Calculated properties

Q: What does DFT (PBEsol) give for the (11-20) Li2SbNbO6 surface in #148 (film thickness 7.7 Å)?
A: The electron affinity is 4.95 eV.

Q: What does DFT (PBE) give for the (010) IrNiGe2 surface in #11 (film thickness 5.4 Å) (remark: doubtful: it includes the strain energy of another functional's geometry)?
A: The surface energy γ is 1.48 J/m².

Task: estimate the rev-vdW-DF2 result for the (11-20) TaSiC2 surface in #160 (film thickness 8.0 Å).
Answer: density of electronic states g(E) within roughly 0.2 eV on either side of the Fermi level 0.240 states/eV per atom

Q: What does DFT (PBEsol) give for substitutional titanium on the manganese site (Ti_Mn) (site 1 of 2) in Mn3Co3Sn2 in #38 (16.7% Ti substitution)?
A: The density of electronic states g(E) within roughly 0.4 eV on either side of the Fermi level is 1.081 states/eV per atom, the spin polarization near the Fermi level is -35.35 %, the M_tot per cell is 20.27 μB and the largest local spin magnetic moment μ_spin is 2.759 μB.

Q: What does DFT (PBE) give for the (110) In2PAs surface in #122 (film thickness 8.6 Å)?
A: The electron affinity is 4.08 eV.

Q: What does DFT (PBEsol) give for W2MoCrN4 in #164 (remark: doubtful)?
A: The a-axis length is 2.822 Å and the cell length c is 11.03 Å.

Task: estimate the EAM (force field) result for PtNi2CuAl6 in #156 (remark: without LO-TO splitting).
Answer: highest optical phonon frequency at Γ 324 cm⁻¹

Task: estimate the DFT (PBEsol) result for BaCdSbF in #129.
Answer: calculated VBM–CBM gap 0.22 eV